## Ag2PtO3 in Cm, monoclinic, temperature: 300
r2SCAN meta-GGA results
lattice thermal conductivity along the most conductive direction at room temperature (BTE, r2SCAN): 3.50 W/mK
average lattice thermal conductivity κL at room temperature without isotope scattering (Boltzmann transport equation, r2SCAN): 2.92 W/mK
proportion of heat-carrying phonon scattering due to four-phonon interactions in an r2SCAN BTE calculation at room temperature: 16.8 %
MFP below which phonons contribute 50% of κ_lat at room temperature (r²SCAN, BTE): 8.7 nm
lattice thermal conductivity κa at room temperature from r2SCAN BTE calculations: 2.80 W/mK
r2SCAN lattice thermal conductivity κL in the b direction at room temperature from the phonon Boltzmann equation: 2.41 W/mK